First-principles data

TaCu2LiS4 in P-42m | HSE06 | magnetization M 0.00 μB per atom
VNi4O5 in I4/m, temperature: 300 | Boltzmann equation in r²SCAN+U (remark: without scattering by spins) | average κ_lat (r2SCAN+U, 300 K) 21.3 W/m-K | smallest principal value of the lattice thermal conductivity tensor at 300 K from the Boltzmann transport equation with r²SCAN+U 21.22 W/m-K | κL,max/κL,min at 300 K from the r²SCAN+U phonon BTE 1.01